Calculated properties

Q: What does DFT-r2SCAN give for a copper substitutional on zirconium (Cu$_{Zr}$) (4-fold site) in Zr$_{3}$GeO$_{8}$ (space group I-42m) (1 in 12) (remark: doubtful: the cell isn't fully relaxed)?
A: The net μ$_{spin}$ per cell is 1 Bohr magnetons and the maximum local spin moment is 0.690 Bohr magnetons.

Task: estimate the DFT-HSE06 result for a substitutional beryllium impurity (Be$_{C}$) in diamond (C) (1 in 54) (remark: doubtful).
Answer: net μ$_{spin}$ per cell 2.002 Bohr magnetons

Q: What does MACE-MPA-0 (machine-learned potential) give for HfFePtAl (space group F-43m)?
A: The B$_{0}$ is 170 GPa.

Q: What does DFT-r2SCAN give for a calcium substitutional on vanadium (Ca$_{V}$) in A15 PdV$_{3}$ (space group Pm-3n) (1 in 24)?
A: The energy of substitution is 2.57 eV.

Task: estimate the DFT-PBEsol result for Cr$_{8}$N (space group P4$_{2}$/mnm).
Answer: B$_{0}$ 283 GPa

Q: What does PET-OMat-S (machine-learned potential) give for Ti3W2Zn (space group P4/mmm)?
A: The lowest optical phonon frequency at Γ (imaginary shown as negative) is 80.79 1/cm.

Task: estimate the DFT-HSE06 result for a (010) slab of CdMg$_{2}$S$_{3}$ (space group Fdd2) (12.1 Å film).
Answer: EA 3.34 eV

Task: estimate the HISS result for a silver substitutional on rhodium (Ag$_{Rh}$) (site 4 of 5) in Co$_{7}$Rh$_{5}$ (space group P3m1) (6.67% Ag).
Answer: maximum local spin moment 2.316 Bohr magnetons

Q: What does DFT-r2SCAN give for the (101) surface of VRh (space group P4/mmm) (6.5 Å film)?
A: The work function Φ is 4.76 eV.

Q: What does CHGNet 0.3.0 (machine-learned potential) give for Ca$_{2}$Na$_{4}$Ge$_{2}$ICl$_{11}$ (space group P1) (close pair)?
A: The binding energy E$_{b}$ of the defect pair (negative for attraction) is 0.021 eV.

Q: What does MACE-MPA-0 (machine-learned potential) give for a neutral Zn interstitial in BaCuZn2 (space group R-3m) (32-atom cell, from the pure elements)?
A: The defect formation energy is 0.25 eV.

Q: What does DFT-r2SCAN give for a (110) slab of Pt$_{4}$RhTa$_{5}$ (space group P4/mmm) (7.9 Å film)?
A: The average DOS within approximately ±0.2 eV of the Fermi level is 1.075 states/eV per atom.

Task: estimate the DFT-r2SCAN result for Fe$_{5}$AlV$_{2}$ (space group C222) (remark: doubtful).
Answer: total magnetic moment per atom 1.01 Bohr magnetons per atom

Q: What does DFT-r2SCAN give for Fr2MgSeS (space group Ima2)?
A: The directionally averaged hole effective mass (harmonic mean) is 1.429 mₑ and the excess enthalpy over a mechanical mixture of Ibam Fr$_{2}$MgS$_{2}$ and Ibam Fr$_{2}$MgSe$_{2}$ is 3.319 meV per atom.

Task: estimate the AM05 result for Al$_{5}$GaMn$_{4}$ (space group C2/m).
Answer: total magnetic moment per atom 0.90 Bohr magnetons per atom

Task: estimate the DFT-r2SCAN result for a neutral native mercury interstitial (Hg$_{i}$) in Hg$_{4}$CdS$_{2}$Se$_{3}$ (space group Imm2) (30-atom cell).
Answer: maximum host-atom displacement Δr$_{max}$ 0.585 Å

Q: What does DFT-r2SCAN give for Cr substituting for Fe in MnFe2Al (space group I4/mmm) (1 in 16) (remark: doubtful: the moment doesn't fit the electron count, so bands are partly filled on this k-mesh)?
A: The net μ$_{spin}$ per cell is 5.028 Bohr magnetons and the maximum local spin moment is 3.226 Bohr magnetons.

Task: estimate the evGW0@r2SCAN result for Mg$_{3}$BN$_{3}$ (space group P4/mmm).
Answer: computed largest spacing between adjacent energy levels near the Fermi level 1.025 eV and computed occupied-unoccupied gap 1.025 eV

Q: What does DFT-HSE06 give for a cadmium substitutional on palladium (Cd$_{Pd}$) (site 2 of 3) in tetragonal PdS (1 in 16)?
A: The energy of substitution is 0.34 eV.

Q: What does DFT-r2SCAN give for the (110) surface of WRu2Zn (space group P4/mmm) (8.6 Å film)?
A: The surface energy per unit area is 2.50 J/m^2.

Q: What does WC give for a (010) slab of Sn$_{2}$ZnSr (space group P2$_{1}$/m) (4.5 Å film)?
A: The work function Φ is 3.90 eV.

Q: What does PBE0 give for a neutral hydrogen interstitial (H$_{i}$) in VMo$_{2}$WTe$_{8}$ (space group P-6m2) (36-atom cell) (remark: doubtful: the moment doesn't fit the electron count, so bands are partly filled on this k-mesh)?
A: The net μ$_{spin}$ per cell is 0.500 Bohr magnetons and the maximum local spin moment is 0.323 Bohr magnetons.

Task: estimate the DFT-PBEsol result for MnTi$_{2}$F$_{9}$ (space group P-3m1).
Answer: formation energy -3.12 eV per atom

Q: What does DFT-PBEsol give for a (110) slab of RhMoTaTi (space group F-43m) (6.6 Å film)?
A: The computed band gap E$_{g}$ is 0.00 eV.

Task: estimate the DFT-r2SCAN result for a platinum substitutional on gold (Pt$_{Au}$) in AlAuY (space group Pnma) (1 in 8).
Answer: average DOS within approximately ±0.4 eV of the Fermi level 0.492 states/eV per atom

Q: What does TM give for a palladium substitutional on rhodium (Pd$_{Rh}$) in Rh$_{3}$Nb (space group Pm-3m) (8.33% Pd)?
A: The average DOS within approximately ±0.4 eV of the Fermi level is 0.629 states/eV per atom.

Q: What does DFT-HSE06 give for a neutral sodium antisite on the potassium site (Na$_{K}$) in TiNaK$_{2}$OF$_{5}$ (space group I4mm) (30-atom cell)?
A: The computed largest spacing between adjacent energy levels near the Fermi level is 5.935 eV and the computed occupied-unoccupied gap is 5.935 eV.

Task: estimate the DFT-HSE06 result for the (010) surface of BeHg5Te6 (space group Cm) (6.7 Å film).
Answer: ionization energy 5.45 eV

Task: estimate the HSE03 result for a slab cut parallel to the (100) plane of Ag$_{6}$Pt$_{5}$ (about 9 Å thick ({211} on the underlying cubic axes), with Ni for the outermost Pt).
Answer: total magnetic moment per atom 0.19 Bohr magnetons per atom

Q: What does DFT-r2SCAN give for Y6Sb2AsTe3 (space group P-1)?
A: The length of lattice vector a is 4.313 Å, the b lattice parameter is 8.713 Å and the lattice constant c is 9.723 Å.

Q: What does DFT-PBEsol give for a (10-10) slab of Sn$_{3}$Ni$_{2}$RhSc$_{3}$ (space group P-62m) (18.8 Å film)?
A: The average DOS within approximately ±0.2 eV of the Fermi level is 0.535 states/eV per atom.

Task: estimate the DFT-PBEsol result for a slab cut parallel to the (11-20) plane of RbTeF$_{6}$ (about 8 Å thick (on the ordered crystal's own axes), with Br for the outermost F).
Answer: computed band gap E$_{g}$ 0.00 eV